LDA run on MoS2, sheet, +1.6% uniaxial strain in its plane, at right angles to a shortest lattice vector, other dimensions held finished: valence band maximum below the vacuum level = 5.98 eV
LDA run on GeSe, sheet, +1.5% uniaxial strain along a shortest lattice vector finished: valence band maximum below the vacuum level = 4.52 eV
HSE06@PBE run on SnO, sheet, +4% uniaxial strain in its plane, at right angles to a shortest lattice vector finished: valence band maximum below the vacuum level = 6.01 eV
HSE06@PBE run on ZrS2, 2D slab, isotropic in-plane strain of +2% finished: valence band maximum below the vacuum level = 7.14 eV
LDA run on SnBiInTe4, 2D slab, isotropic in-plane strain of -0.75% (remark: doubtful) finished: valence band maximum below the vacuum level = 4.92 eV
r2SCAN run on SnSSe, 2D slab finished: valence band maximum below the vacuum level = 6.50 eV
HSE06@PBE run on WMoTe4, 2D slab, uniaxially strained in-plane by +0.75%, normal to a shortest lattice vector finished: valence band maximum below the vacuum level = 4.88 eV
r2SCAN run on VS2, sheet, +3% biaxial strain in its plane finished: valence band maximum below the vacuum level = 6.30 eV
PBEsol run on InSb3Te6, 2D slab, keeping the BiSb3Te6 lattice (remark: doubtful) finished: valence band maximum below the vacuum level = 5.20 eV
HSE06@PBE run on MoSSe, 2D slab, isotropic in-plane strain of +3% finished: valence band maximum below the vacuum level = 5.65 eV
PBEsol run on GeScSbTe4, 2D slab (remark: doubtful) finished: valence band maximum below the vacuum level = 5.49 eV
PBE run on Al2PBr, sheet finished: valence band maximum below the vacuum level = 4.95 eV